Task: estimate the r²SCAN+rVV10 result for AgInAl4Te8 (space group No. 5).
Answer: atomic volume 31.9 Å³ per atom

Task: estimate the r²SCAN result for Ca3Ni8Pt (space group R-3m).
Answer: stiffness coefficient c11 191 GPa, stiffness coefficient c12 89.2 GPa, stiffness coefficient c13 81.4 GPa, stiffness coefficient c33 219 GPa, stiffness coefficient c44 58.1 GPa and stiffness coefficient c14 12.6 GPa

Task: estimate the r²SCAN result for La2NbIr4Si3 (space group No. 115).
Answer: magnetic moment per atom 0.03 Bohr magnetons per atom

Q: What does r²SCAN give for Pd15ZnBi4 (space group No. 123)?
A: The number of electrons in occupied 4d states per Pd atom is 9.4, the E_F-referenced center of mass of the occupied Pd 4d partial DOS is -2.88 eV, the number of electrons in occupied 3d states per Zn atom is 10, the E_F-referenced center of mass of the occupied Zn 3d partial DOS is -7.09 eV, the number of electrons in occupied 6s states per Bi atom is 1.7 and the E_F-referenced center of mass of the occupied Bi 6s partial DOS is -11.52 eV.

Q: What does r²SCAN+rVV10 give for C14H21NO3Si (space group P-1)?
A: The minimum H–O interatomic distance is 0.97 angstrom, the minimum H–C interatomic distance is 1.08 angstrom, the minimum N–O interatomic distance is 1.22 angstrom, the minimum C–C interatomic distance is 1.34 angstrom and the minimum Si–C interatomic distance is 1.86 angstrom.

Q: What does HSE give for La3In5S12 (space group Ia-3d)?
A: The calculated band gap is 2.51 eV.

Task: estimate the r²SCAN result for SiO2 (space group No. 140).
Answer: number of electrons in occupied 3p states per Si atom 0.9, centre of gravity of the occupied Si 3p states with respect to the top of the valence band -4.77 eV, number of electrons in occupied 2p states per O atom 5.2 and centre of gravity of the occupied O 2p states with respect to the top of the valence band -2.88 eV

Q: What does r²SCAN give for Ra2AmNbO6 (space group Fm-3m)?
A: The number of electrons in occupied 6d states per Am atom is 1.3, the centre of gravity of the occupied Am 6d states with respect to the top of the valence band is -4.79 eV, the number of electrons in occupied 5f states per Am atom is 6.3, the centre of gravity of the occupied Am 5f states with respect to the top of the valence band is -0.98 eV, the number of electrons in occupied 4d states per Nb atom is 2.6 and the centre of gravity of the occupied Nb 4d states with respect to the top of the valence band is -5.55 eV.

Task: estimate the r²SCAN result for Rb2IrTe3O12 (space group No. 12).
Answer: local magnetic moment on Ir 0.46 μ_B

Task: estimate the r²SCAN result for Rh5B4 (space group No. 194).
Answer: real permittivity ε′ at 633 nm 6.3 and imaginary permittivity ε″ at 633 nm 16

Q: What does r²SCAN give for Y3FeCo8 (space group No. 166)?
A: The density of states at the Fermi level is 0.98 per eV per atom.

Q: What does r²SCAN give for Sr2Pd2Au (space group No. 71)?
A: The number of electrons in occupied 4d states per Pd atom is 9.6, the E_F-referenced center of mass of the occupied Pd 4d partial DOS is -2.67 eV, the number of electrons in occupied 5d states per Au atom is 9.8 and the E_F-referenced center of mass of the occupied Au 5d partial DOS is -4.58 eV.